Simulation summary

[r2SCAN] Sn₅Ge₄C₃ (space group Cm, #8): average nearest-neighbor distance at the 4-coordinate C site = 2.016 Å
[PBEsol] CSi₇ (space group Pm, #6): average nearest-neighbor distance at the 4-coordinate C site = 2.004 Å
[r2SCAN] CO2 (space group Cc): average nearest-neighbor distance at the 4-coordinate C site = 1.390 Å
[r2SCAN] CSi₃ (space group P2/m, #10): average nearest-neighbor distance at the 4-coordinate C site = 1.835 Å